Computed values

Task: estimate the r2SCAN result for an O atom (bonded to 2 In and 2 Zn; 3.91 Å from the defect) at interstitial H (charge +1; as a hydroxyl; nearest metals Zn at 2.4 Å, In at 2.6 Å, In at 2.8 Å, In at 2.9 Å and In at 3.0 Å) in amorphous In-Zn oxide (In:Zn = 2:1) (remark: such values missed their lab check; a learned potential made the glass; the structure isn't a minimum in HSE06).
Answer: NQCC C_Q for ¹⁷O 2.25 MHz and electric field gradient asymmetry parameter 0.30

Q: What does r2SCAN give for Zn diffusion along the coincidence interface of Cu(111) with β-Si<sub>3</sub>N<sub>4</sub>(0001) (domain-matched at 9:1 surface unit cells, 0° twist, Si<sub>3</sub>N<sub>4</sub> carrying strains of -0.3% and -0.3%) (remark: this method missed its lab check; an idealized interface)?
A: The vacancy-mediated migration barrier of substitutional Zn on Cu sites along [-101], as an Zn–vacancy pair is 0.94 eV and the vacancy-mediated migration barrier of substitutional Zn on Cu sites along [1-21], as an Zn–vacancy pair is 0.94 eV.